First-principles data

| crystal | case | functional | closest-contact distance between adsorbate Br and surface O atoms not bonded to each other [Å] | largest adsorption-induced change in Br-H bond length [Å] |
|---|---|---|---|---|
| HBr on clean α-MoO3(010) | coverage 0.77 per nm², intact | r2SCAN+rVV10 | 3.16 | 0.002 |